Calculated properties

Within PBEsol, the Mg-In compound Mg2In (#189) is found to have a lowest zone-center optical phonon frequency (negative if imaginary) of 47.83 cm⁻¹.
the Fe-Co compound Fe2Co (#164) (-1.5% isotropic strain within the (0001) plane) was studied in EAM (force field), where its lowest zone-center optical phonon frequency (negative if imaginary) equals 152.8 cm⁻¹.
Within r2SCAN+D3(BJ), InSnS3 (indium tin sulfide) (#162) is found to have an E_form of -0.56 eV atom⁻¹.
scheelite lutetium vanadate was studied in HSE06, where its lattice parameter a equals 4.982 Å, its unit cell dimension c equals 11.07 Å, its mass density equals 7.006 g/cm3, its average nearest-neighbour interatomic distance equals 1.815 Å and its average distance from V to its 4 nearest neighbors equals 1.714 Å. When LuVO4 (zircon type, I41/amd) is measured, the density is 6.23 g/cm³.